{"formula": "TiZrSbP", "sg": "P6̄m2", "xc": "DFT-r2SCAN", "N_4d(E_F) of Zr in states/(eV·Zr atom)": 0.39, "N_3d(E_F) of Ti in states/(eV·Ti atom)": 0.68, "N_5s(E_F) of Sb in states/(eV·Sb atom)": 0.006, "N_5p(E_F) of Sb in states/(eV·Sb atom)": 0.045, "N_3p(E_F) of P in states/(eV·P atom)": 0.023}
{"formula": "Ba-Pd-Zn compound Ba₃Pd₄Zn₄", "sg": "I4̄3m", "xc": "DFT-r2SCAN", "N_5d(E_F) of Ba in states/(eV·Ba atom)": 0.95, "N_4d(E_F) of Pd in states/(eV·Pd atom)": 0.22, "N_3d(E_F) of Zn in states/(eV·Zn atom)": 0.010}
{"formula": "Mg2Pd2In", "sg": "P4/mbm", "xc": "DFT-r2SCAN", "N_4d(E_F) of Pd in states/(eV·Pd atom)": 0.17, "N_5s(E_F) of In in states/(eV·In atom)": 0.10, "N_5p(E_F) of In in states/(eV·In atom)": 0.65}
{"formula": "chromium boride Cr₅B₃", "sg": "I4/mcm", "xc": "DFT-r2SCAN", "N_3d(E_F) of Cr in states/(eV·Cr atom)": 1.05, "N_2p(E_F) of B in states/(eV·B atom)": 0.081}
{"formula": "vanadium rhodium antimonide VRh₆Sb", "sg": "P4/mmm", "xc": "DFT-r2SCAN", "N_3d(E_F) of V in states/(eV·V atom)": 0.61, "N_4d(E_F) of Rh in states/(eV·Rh atom)": 0.51, "N_5s(E_F) of Sb in states/(eV·Sb atom)": 0.014, "N_5p(E_F) of Sb in states/(eV·Sb atom)": 0.17}
{"formula": "Y3Zn3Al8", "sg": "Immm", "xc": "DFT-r2SCAN", "N_4d(E_F) of Y in states/(eV·Y atom)": 0.62, "N_3d(E_F) of Zn in states/(eV·Zn atom)": 0.014, "N_3p(E_F) of Al in states/(eV·Al atom)": 0.18}
{"formula": "Ti-Nb-In compound Ti₃NbIn₂", "sg": "Cmmm", "xc": "DFT-r2SCAN", "N_3d(E_F) of Ti in states/(eV·Ti atom)": 0.84, "N_4d(E_F) of Nb in states/(eV·Nb atom)": 0.41, "N_5s(E_F) of In in states/(eV·In atom)": 0.008, "N_5p(E_F) of In in states/(eV·In atom)": 0.12}
{"formula": "Mg-Ir compound MgIr₇", "sg": "Fm3̄m", "xc": "DFT-r2SCAN", "N_5d(E_F) of Ir in states/(eV·Ir atom)": 0.78}
{"formula": "U-Pd-Al compound UPd₂Al₃", "sg": "P6/mmm", "xc": "DFT-r2SCAN", "N_6d(E_F) of U in states/(eV·U atom)": 0.34, "N_5f(E_F) of U in states/(eV·U atom)": 0.53, "N_4d(E_F) of Pd in states/(eV·Pd atom)": 0.12, "N_3p(E_F) of Al in states/(eV·Al atom)": 0.20}
{"formula": "palladium antimonide Pd₅Sb", "sg": "C2/m", "xc": "DFT-r2SCAN", "N_4d(E_F) of Pd in states/(eV·Pd atom)": 0.42, "N_5s(E_F) of Sb in states/(eV·Sb atom)": 0.12, "N_5p(E_F) of Sb in states/(eV·Sb atom)": 0.35}
{"formula": "Nb-Ru-Ir compound Nb₂Ru₃Ir₃", "sg": "Pmmm", "xc": "DFT-r2SCAN", "N_4d(E_F) of Nb in states/(eV·Nb atom)": 0.38, "N_4d(E_F) of Ru in states/(eV·Ru atom)": 1.05, "N_5d(E_F) of Ir in states/(eV·Ir atom)": 0.60}
{"formula": "Zr-Co-Au compound Zr₈Co₃Au", "sg": "C222", "xc": "DFT-r2SCAN", "N_4d(E_F) of Zr in states/(eV·Zr atom)": 1.14, "N_3d(E_F) of Co in states/(eV·Co atom)": 0.80, "N_5d(E_F) of Au in states/(eV·Au atom)": 0.096}
{"formula": "Ca-In-Ga compound Ca₄InGa", "sg": "C2/c", "xc": "DFT-r2SCAN", "N_3d(E_F) of Ca in states/(eV·Ca atom)": 0.31, "N_5s(E_F) of In in states/(eV·In atom)": 0.008, "N_5p(E_F) of In in states/(eV·In atom)": 0.63, "N_4s(E_F) of Ga in states/(eV·Ga atom)": 0.040, "N_4p(E_F) of Ga in states/(eV·Ga atom)": 0.88}
{"formula": "Ag-In-Sn compound Ag₈InSn₂", "sg": "C2/m", "xc": "DFT-r2SCAN", "N_4d(E_F) of Ag in states/(eV·Ag atom)": 0.046, "N_5s(E_F) of In in states/(eV·In atom)": 0.11, "N_5p(E_F) of In in states/(eV·In atom)": 0.68, "N_5s(E_F) of Sn in states/(eV·Sn atom)": 0.086, "N_5p(E_F) of Sn in states/(eV·Sn atom)": 0.49}
{"formula": "Ho-Co-Ga compound HoCoGa₅", "sg": "P4/mmm", "xc": "DFT-r2SCAN", "N_5d(E_F) of Ho in states/(eV·Ho atom)": 0.28, "N_3d(E_F) of Co in states/(eV·Co atom)": 0.50, "N_4s(E_F) of Ga in states/(eV·Ga atom)": 0.030, "N_4p(E_F) of Ga in states/(eV·Ga atom)": 0.16}
{"formula": "yttrium nickel phosphide YNi₆P₄", "sg": "P6̄m2", "xc": "DFT-r2SCAN", "N_4d(E_F) of Y in states/(eV·Y atom)": 0.24, "N_3d(E_F) of Ni in states/(eV·Ni atom)": 0.40, "N_3p(E_F) of P in states/(eV·P atom)": 0.26}